cubic Cs2SrCaH6 [Fm-3m] was studied in DFT (r2SCAN) (remark: without LO-TO splitting), where its highest zone-center phonon frequency equals 1251 cm⁻¹.
orthorhombic Cu3Pt [Pmm2] was studied in HSEsol, where its calculated band gap equals 0.00 eV. When Cu3Pt (disordered fcc (A1), Fm-3m) is measured, the band gap is 0 eV (metallic, no gap).
Within hybrid DFT (HSE06), orthorhombic Ba4AsBr5 [Immm] is found to have a lattice constant a of 4.924 Å, a lattice constant b of 8.927 Å, a lattice constant c of 18.62 Å, a density of 4.155 g/cm³, a mean distance to the nearest neighbour of 3.260 Å and a mean distance from Br to its 4 nearest neighbours of 3.347 Å.
Within vdW-DF2, hexagonal CsBaCO3F [P-6m2] (remark: doubtful) is found to have a hole mass (harmonic mean over directions) of 4.359 m_e.
Within WC, lithium niobite (LiNbO2) is found to have a calculated smallest direct gap of 1.638 eV.
La2Ir [P-3m1] was studied in PET-OMat-S (machine-learned potential), where its lowest optical phonon at the zone centre (negative if imaginary) equals 78.96 cm⁻¹.
Within DFT (r2SCAN), cubic FeMn [Pm-3m] (remark: doubtful) is found to have a net magnetic moment of 1.51 μB per atom.
orthorhombic TiCrSi4C6 [Pmm2] was studied in TPSS, where its net magnetic moment equals 0.15 μB per atom.
Within DFT-PBEsol, post-aragonite SrCO3 is found to have an energy relative to the R3m structure of 57.15 meV/atom.
Within DFT (r2SCAN), Li7O2Cl3 [I4/mmm] (on the lattice of Li7O2Br3) is found to have a mean distance to the nearest neighbour of 2.153 Å and a mean distance from the Cl site to its first shell of neighbours of 2.805 Å.
Within PET-MAD-S 1.6 (machine-learned potential), hexagonal YTeF [P6_3mc] is found to have a lowest optical phonon at the zone centre (negative if imaginary) of 30.89 cm⁻¹.
PtZn2Al [P63/mmc] was studied in DFT (r2SCAN), where its resistivity at 300 K equals 9.2 μΩ cm.
Within WC, HfCu6Ga [P4/mmm] (on the lattice of HfRh6Ga) is found to have a density of states within about 0.2 eV of the Fermi level of 0.623 states/eV per atom.
Within WC, trigonal KIrS2 [P-3m1] is found to have a formation energy of -0.77 eV per atom.
Au5Ag [Cmmm] (-1% uniaxial strain along [010]) was studied in DFT (r2SCAN), where its lowest optical phonon at the zone centre (negative if imaginary) equals 62.97 cm⁻¹.
rhombohedral Ca2Y4SO7 [R3m] was studied in r²SCAN-L, where its mean electron effective mass equals 0.77 electron masses.